Ge8SSe7 [Cm, no. 8], Cu_i⁰, 32-atom simulation cell, with respect to the elemental phases by rVV10 -> ΔE_f 1.2 eV
As7Ga3In4 [P1, no. 1], V_As⁰ (site 2 of 7), 28-atom simulation cell, with respect to the elemental phases by MACE-MPA-0 (machine-learned potential) -> ΔE_f 2.3 eV
MoNb2S8Ta [Pmm2, no. 25], Mo_Nb⁰ (site 2 of 2), 24-atom simulation cell, with respect to the elemental phases by OFR2 (remark: doubtful: it includes the strain energy of another functional's geometry) -> ΔE_f 0.6 eV
Al4FeSc2Si2 [I4/mmm, no. 139], V_Sc⁰, 36-atom simulation cell, with respect to the elemental phases by r2SCAN+rVV10 -> ΔE_f 3.5 eV
Ga2InP3 [Pmn2_1, no. 31], Ga_P⁰ (next to 1 Ga and 3 In), 24-atom simulation cell, with respect to the elemental phases by DFT (PBEsol) -> ΔE_f 2.1 eV
tetragonal NbO3Sr, V_O⁰ (4-fold site), 40-atom simulation cell, with respect to the elemental phases by TM (remark: doubtful: it includes the strain energy of another functional's geometry) -> ΔE_f 6.1 eV
Hf2Nb2VC5 [R-3m], neutral Hf vacancy, 40-atom cell, from the pure elements by r2SCAN+SOC (remark: doubtful: it includes the strain energy of another functional's geometry) -> ΔE_f 7.8 eV
HSbS2 [P-1], neutral S vacancy (next to 1 H), 32-atom cell, from the pure elements by rVV10 -> ΔE_f 1.3 eV